Computed values

PBEsol on HSE06 geometries run on 4H-SiC, Sc_Si-C_i, 4H polytype, charge 0, spin 1/2, on the quasi-cubic site of Si, about Cs symmetry, nucleus: C with 4 Si at 1.86 to 1.91 Å, 3.49 Å from the atom with the most spin finished: A_iso(¹³C) = 6.80 MHz, dipolar part of the ¹³C hyperfine interaction, (A∥ − A_iso)/2 = 1.88 MHz, local spin population from Voronoi analysis = 0.017 electrons
PBEsol on HSE06 geometries run on C (space group Fd-3m), Al on C's site next to O on C's site, charge 0, spin 1/2, about Cs symmetry, nucleus: C with 4 C at 1.53 to 1.55 Å, 2.34 Å from the atom with the most spin finished: A_iso(¹³C) = 26.3 MHz, dipolar part of the ¹³C hyperfine interaction, (A∥ − A_iso)/2 = 3.40 MHz, local spin population from Voronoi analysis = 0.029 electrons